Simulation summary

crystal; symmetry; case; functional; remark; result
CsLi2RhCl6; R-3; -; r²SCAN; -; "crystal density 2.788 g/cm³; mean NN distance 2.500 Å; cell parameter a 6.248 Å; lattice parameter c 24.43 Å; mean distance between the lithium site and the 6 closest atoms 2.546 Å"
TaRuCo; P6_3/mmc; -; PET-OMat-S (machine-learned potential); without LO-TO splitting; highest Γ-point phonon frequency 244 cm⁻¹
VInF3; Pm-3m; (111) biaxial strain, ε_∥ = -3%, ε_⊥ = 0; GGA-PBEsol; -; "highest Γ-point phonon frequency of the simulation cell 511.4 cm⁻¹; largest atomic spin magnetic moment 2.241 μB; strain energy 14.20 meV per atom; direction-averaged in-plane stress σ_ip (positive for tension) -5.753 GPa"
Au4SrAs2; R-3m; -; GGA-PBEsol; -; "elastic stiffness coefficient c33 89.40 GPa; elastic stiffness coefficient c44 12.71 GPa; Poisson's ratio (Voigt–Reuss–Hill average) 0.411; polycrystalline P-wave velocity 2.879 km s⁻¹; polycrystalline transverse sound velocity 1.121 km s⁻¹; elastic Debye temperature θ_D 138.8 K"
CaIrRuGe2; I-4m2; -; PET-OMat-S (machine-learned potential); -; lowest optical-branch frequency at the BZ center (negative for an imaginary mode) 116.3 cm⁻¹
MgYIr2Ga2; P-3m1; (0001) in-plane biaxial strain of -1%; LDA+SOC; -; DOS within ~0.2 eV of E_F 0.325 states/eV per atom
Ga2BAlN3As; Pm; -; GGA-PBEsol; doubtful: the cell and its end members may not have kept one structure; mixing energy relative to Ga3AlN3As and B3AlN3As in the Pm structure -96.16 meV per atom
LiHgI3; C2/m; -; PET-OMat-S (machine-learned potential); -; elastic Debye temperature θ_D 97.42 K
MgTlAsCl6; P312; -; GGA-PBEsol; -; "elastic stiffness coefficient c13 15.21 GPa; elastic stiffness coefficient c33 19.90 GPa; elastic stiffness coefficient c44 8.79 GPa; Poisson's ratio (Voigt–Reuss–Hill average) 0.328; polycrystalline P-wave velocity 3.039 km s⁻¹; polycrystalline transverse sound velocity 1.538 km s⁻¹"
TiCuZnIn; F-43m; -; GGA-PBEsol; -; "mean Fermi velocity ⟨v_F⟩ 2.979 10⁵ m/s; G_Hill 40.11 GPa; Hill Young's modulus E_H 108.1 GPa; elastic stiffness coefficient c11 143.4 GPa; elastic stiffness coefficient c12 105.9 GPa; elastic stiffness coefficient c44 66.42 GPa"
Co2Ni3Cu; P4/mmm; -; EAM (force field); -; highest Γ-point phonon frequency of the simulation cell 313.7 cm⁻¹
Pb3Sn2S2Se3; R3m; (11-20) in-plane biaxial strain of -0.5%; r²SCAN; -; "lattice parameter c 52.56 Å; crystal density 7.022 g/cm³; mean NN distance 2.981 Å; smallest first-neighbour distance of selenium 2.999 Å; longest Se–neighbour distance in the first coordination sphere 3.088 Å; strain along the (11-20) plane normal -0.084 %"